Computed values

[PBEsol] zinc-blende boron monophosphide [#216], Sb dopant on a B site, q = +2 (remark: from a small supercell, whose images affect the defect strongly): distance from Sb to P (the 4 nearest P) = 2.34 Å, stretching force constant between Sb and P (the 4 nearest P) = 15.4 eV/Å²